Calculated properties

| formula | symmetry | functional | result | lab value |
|---|---|---|---|---|
| rhombohedral cesium lanthanum lithium bromide (Cs2LiLaBr6) | R-3m | r2SCAN+rVV10 | ΔE_f -2.1 eV per atom | - |
| cubic TlLiRb2F6 | Fm-3m | HSE06 | calculated electronic band gap 5.5 eV | - |
| fluorite hafnium(IV) oxide | - | HSE06 | calculated direct gap E_g^dir 5.43 eV | HfO2 (phase not stated): smallest direct gap = 5.9 eV |
| orthorhombic Rh5Mg2GdB2 | Cmmm | r2SCAN | ΔE_f -0.7 eV per atom | - |
| tetragonal NbI4Br | I4 | HSE06 | calculated direct gap E_g^dir 1.69 eV | - |
| Pd2OF2 | C2/c | r2SCAN | ΔE_f -1.1 eV per atom | - |
| hexagonal K3OI | P63/mmc | PBE | ΔE_f -1.2 eV per atom | - |
| orthorhombic PtPd2Y | Cmcm | r2SCAN | mass density 11.87 g/cm3; energy above the lowest-energy combination of other phases 34 meV/atom; cohesive energy (E_coh) 5.42 eV per atom; electronic DOS g(E_F) 0.45 per eV per atom | - |
| Ba2Fe3O6Te | P42/mmc | r2SCAN | mass density 4.36 g/cm3; energy above the lowest-energy combination of other phases 0 meV/atom; cohesive energy (E_coh) 5.20 eV per atom | - |
| trigonal GaBaSiH | P-3m1 | r2SCAN | ΔE_f -0.5 eV per atom | - |
| cubic magnesium cobaltite (MgCo2O4) | Fd-3m | r2SCAN+U | mass density 5.18 g/cm3; energy above the lowest-energy combination of other phases -21 meV/atom | - |
| Mn4As2Te | R3m | r2SCAN+rVV10 | largest atomic magnetic moment 4.31 Bohr magnetons; magnetisation μ_0M 0.00 T; FM stabilisation energy against the most favourable competing order -307.1 meV per magnetic atom | - |